Computed values

When copper zinc manganese sulfide (CuZn₂MnS₄) [I4̄2m, #121] is calculated with r²SCAN, the CIELAB lightness is 44, the color coordinate a* is 0.00, the yellowness (b*) is -11 and the C* is 11.
We ran r2SCAN+U+rVV10 on Tl₂Cu₃AsF₁₂ [R3̄m, #166] and found that its N(EF) is 0.37 per eV per atom.
We ran r²SCAN on CuZn₁₅ intermetallic [P6̄m2, #187] and found that its elastic constant C11 is 147 GPa, its elastic constant C12 is 63.0 GPa, its elastic constant C13 is 97.8 GPa, its elastic constant C33 is 88.7 GPa and its elastic constant C44 is 58.4 GPa.
We ran r²SCAN on SrCoSn2 [Cmcm] and found that its calculated SOC-corrected band gap is 0.00 eV.
When Mn₂Rh intermetallic [Cmcm, #63] is calculated with r²SCAN, the elastic constant C11 is 201 GPa, the elastic constant C12 is 114 GPa, the elastic constant C13 is 106 GPa, the elastic constant C22 is 216 GPa, the elastic constant C23 is 88.2 GPa and the elastic constant C33 is 182 GPa.
When barium zinc fluoride (Ba₆Zn₇F₂₆) [C2/m, #12] is calculated with r2SCAN shifted to the HSE06 gap, the long-wavelength index of refraction is 1.53, the electronic dielectric constant is 2.35, the index of refraction at 589 nm is 1.54, the long-wavelength birefringence is 0.003, the refractive-index anisotropy at 589 nm is 0.003 and the Abbe's number is 93.
We ran r²SCAN on Sr₂CuZn₅ intermetallic [Cmcm, #63] and found that its formation energy is -0.17 eV per atom.
When EuK₃Si₂O₇ [P6₃/mmc, #194] is calculated with r2SCAN shifted to the HSE06 gap, the ordinary-ray index of refraction at a wavelength of 589 nm is 1.59 and the refractive index for 589 nm light polarised parallel to the c-axis is 1.60. When EuK3Si2O7 (type A) is measured, the refractive index is 1.713 (single crystal, in the basal plane) and the refractive index is 1.709 (single crystal, along c).